Crystal, Symmetry, System, Method, Remark, ΔEf [eV]
MgAc2O4, "I4/mmm, tetragonal", "neutral Ac vacancy (V_Ac), 35-atom supercell, elemental reference states", r²SCAN, -, 11.9
InGa6Sb7, "P1, triclinic", "neutral In-on-Sb antisite defect (In_Sb) (site 7 of 7), 28-atom supercell, elemental reference states", r²SCAN, doubtful, 1.4
Pt6Zn8Al, "R-3, rhombohedral", "neutral H interstitial (H_i), 30-atom supercell, elemental reference states", LDA, doubtful: it includes the strain energy of another functional's geometry, -0.3
Cd2HgZn3S6, "Pm, monoclinic", "neutral Hg-on-Cd antisite defect (Hg_Cd) (site 2 of 2), 24-atom supercell, elemental reference states", r²SCAN+rVV10+SOC, doubtful: it includes the strain energy of another functional's geometry, 1.1
LiPd2, "Fd-3m, cubic", "neutral Li vacancy (V_Li), lithium-rich, 24 atoms/cell", r²SCAN, doubtful, 2.5
Ga6N3P2As, "Pm, monoclinic", "neutral Ga vacancy (V_Ga) (site 4 of 6), 24-atom supercell, elemental reference states", HSE06, doubtful: it includes the strain energy of another functional's geometry, 3.6
ScZnGa5, "P4/mmm, tetragonal", "neutral Zn vacancy (V_Zn), 28-atom supercell, elemental reference states", PET-OMat-S (machine-learned potential), -, -0.2
ordered Si0.5Ge0.375Sn0.125, "Amm2, orthorhombic", "neutral Si vacancy (V_Si) (next to 4 Si), 32-atom supercell, elemental reference states", GAM, doubtful: it includes the strain energy of another functional's geometry, 0.9
Cu2GaAlO4, "Pmma, orthorhombic", "neutral Ga vacancy (V_Ga), 32-atom supercell, elemental reference states", HSE06, doubtful: it includes the strain energy of another functional's geometry, 8.2
ordered Cs0.75K0.25Cl, "Cmmm, orthorhombic", "neutral Cs vacancy (V_Cs) (site 1 of 2), 32-atom supercell, elemental reference states", LDA, -, 5.6
TiNiAl2, "P4/mmm, tetragonal", "neutral Al vacancy (V_Al), 32-atom supercell, elemental reference states", PBEsol, -, 3.1
TiMo3Se5Te3, "P1, triclinic", "neutral Mo vacancy (V_Mo) (site 1 of 3), 24-atom supercell, elemental reference states", LDA, doubtful: it includes the strain energy of another functional's geometry, 4.3
Mn2FeAl, "F-43m, cubic", "neutral Al vacancy (V_Al), 32-atom supercell, elemental reference states", r²SCAN+rVV10, -, 2.6
CsScHgF6, "P312, trigonal", "neutral O interstitial (O_i), 27-atom supercell, elemental reference states", LDA, doubtful: it includes the strain energy of another functional's geometry, 1.7
Mn3Sn2S2, "R-3m, rhombohedral", "neutral Sn vacancy (V_Sn) (6-fold site), 28-atom supercell, elemental reference states", LDA, doubtful: it includes the strain energy of another functional's geometry, 2.7
Ca2Pt6Si3, "P31m, trigonal", "neutral Ca vacancy (V_Ca), 33-atom supercell, elemental reference states", OFR2, doubtful: it includes the strain energy of another functional's geometry, 3.9
Mg2Ni3Si Laves phase, -, "neutral N interstitial (N_i), 24-atom supercell, elemental reference states", PBEsol, -, 1.1
V3Te2, I4/mmm, "neutral Te vacancy, 25-atom cell, Te-rich", vdW-DF2, doubtful: it includes the strain energy of another functional's geometry, -0.8
BaCaCdSb2, "Cmc21, orthorhombic", "neutral Ba vacancy (V_Ba), 30-atom supercell, elemental reference states", r²SCAN, -, 4.3
Hf4C2SiGe, "P-6m2, hexagonal", "neutral Ge-on-C antisite defect (Ge_C), 32-atom supercell, elemental reference states", HSE06, doubtful: it includes the strain energy of another functional's geometry, 3.8
Y3RhPd2In2Sn, "Cm, monoclinic", "neutral Sn-on-In antisite defect (Sn_In), 27-atom supercell, elemental reference states", LDA, doubtful: it includes the strain energy of another functional's geometry, -0.5
SnGeSSe3, "C2/m, monoclinic", "neutral Se vacancy (V_Se) (site 3 of 3), 24-atom supercell, elemental reference states", vdW-DF3-opt1, doubtful: it includes the strain energy of another functional's geometry, 0.5
parkerite-type Ni3Bi2Se2, -, "neutral Se-on-Bi antisite defect (Se_Bi) (site 1 of 2), 28-atom supercell, elemental reference states", r²SCAN, -, 0.2
Zr5Sb3P, P63/mcm, "neutral Sb-on-Zr antisite (17-fold site), 36-atom cell, from the pure elements", HSE06, doubtful: it includes the strain energy of another functional's geometry, 3.9
KAgO2, "Pmmm, orthorhombic", "neutral Ag vacancy (V_Ag), 32-atom supercell, elemental reference states", r²SCAN, -, 4.1
Pt3Pd3GeSi2, P3, "neutral Pt-on-Pd antisite, 27-atom cell, from the pure elements", MACE-MPA-0 (machine-learned potential), -, 0.3
La2Au4Al3Si, "P-4m2, tetragonal", "neutral Si-on-Au antisite defect (Si_Au) (site 1 of 3), 30-atom supercell, elemental reference states", r²SCAN+rVV10+SOC, doubtful: it includes the strain energy of another functional's geometry, 0.6
Mg2CuTeO6, P1, "neutral Mg vacancy (5-fold site), 30-atom cell, from the pure elements", MACE-MPA-0 (machine-learned potential), -, 7.2
Sc2ZrPd3, "P4/mmm, tetragonal", "neutral Pd vacancy (V_Pd) (8-fold site), 24-atom supercell, elemental reference states", r²SCAN, -, 2.4
Sc3P2Bi, "P63/mmc, hexagonal", "neutral Sc vacancy (V_Sc) (3-fold site), 36-atom supercell, elemental reference states", PBEsol, -, 3.5
Ga2PBi, "I-42d, tetragonal", "neutral P vacancy (V_P), 32-atom supercell, elemental reference states", PBEsol, -, 2.5
YLuNb2O8, "P2, monoclinic", "neutral Nb vacancy (V_Nb) (site 2 of 2), 24-atom supercell, elemental reference states", SevenNet-l3i5+D3(BJ) (machine-learned potential), -, 16.3